Computed values

We ran HSE on Hf on Ti's site in Pb2ZrTiO6 in R3m (remark: this charge state isn't settled) and found that its shortest Hf–O separation, defect charge +2 is 1.97 angstrom and its displacement of Hf from the lattice site in charge state +2 is 0.05 angstrom.